Computed values

PET-OMAD-S (machine-learned potential) gives Al4 As3 Bi1 [Amm2] (in the unit cell of Ga4As3Bi) a softest optical mode frequency at q = 0 (negative if unstable) of 33.45 1/cm.

r2SCAN gives Pt4 Si3 Sn1 Ti4 [I-42m] a softest optical mode frequency at q = 0 (negative if unstable) of 108.0 1/cm, a lattice thermal conductivity (κxx + κyy + κzz)/3 at 300 K of 18.93 W m-1 K-1, an in-plane (⊥ c) lattice thermal conductivity at 300 K of 19.38 W m-1 K-1, a lattice thermal conductivity parallel to c (300 K) of 18.05 W m-1 K-1 and a mean κ_lat of the monoisotopic crystal at T = 300 K of 19.35 W m-1 K-1.

PBEsol predicts that Y2ScInN4 [Cmmm] (+1.2% biaxial strain in the (001) plane) has a softest optical mode frequency at q = 0 (negative if unstable) of 68.67 1/cm.

LDA gives Ag2 Ca1 In1 [Fm-3m] a softest optical mode frequency at q = 0 (negative if unstable) of 74.23 1/cm.

r2SCAN gives NbRh2 [Cmcm] a softest optical mode frequency at q = 0 (negative if unstable) of 78.54 1/cm.

PBEsol predicts that CsAgAlF6 [C2] has a softest optical mode frequency at q = 0 (negative if unstable) of 25.49 1/cm.

GFN1-xTB (tight binding) gives Ge1 Si7 [Cm] (biaxially strained by -1.6% in the (001) plane) a softest optical mode frequency at q = 0 (negative if unstable) of 77.03 1/cm.

AM05 gives Bi2 O2 S1 [P-3m1] (biaxially strained by +2% in the (0001) plane, cell otherwise fixed) a softest optical mode frequency at q = 0 (negative if unstable) of 63.09 1/cm.